Computed values

With vdW-DF, we obtain for a 2D sheet of MoSSe (Cm, monoclinic) (3 ML) (remark: doubtful) an EA of 4.4 eV.